Computed values

* AgRh (P4/mmm): PBE (remark: doubtful: it includes the strain energy of another functional's geometry) ΔH_mix from the Fm-3m end members Rh and Ag 340.2 meV atom⁻¹